DFT results

At the r²SCAN+rVV10 level, the reaction N-H* + SiMe2(nBu)(NMe2) → N-SiMe2(nBu)* + HNMe2 (SiMe2(nBu)(NMe2) = butyl(dimethylamino)dimethylsilane) on amorphous Si₃N₄ with surface densities of 4.3 NH₂ and 4.3 NH per nm² (2.33 nm² cell) (remark: its edge-sharing tetrahedra may be unusually reactive; one patch of a glass that a learned potential made; the slab has a lower form) shows an interatomic distance across the newly formed Si–N bond in the relaxed product of 1.74 Å.